| Crystal | Case | Method | Remark | Minimum E_seg with respect to an equivalent bulk TiSi2 site (negative if bound) [eV] |
|---|---|---|---|---|
| C occupying an interstitial site at the (101) twin boundary of C54-structured TiSi2 | areal solute density 1.24 atoms/nm², lattice parameters ordered a < b < c | r²SCAN | not checked against measurements | -1.05 |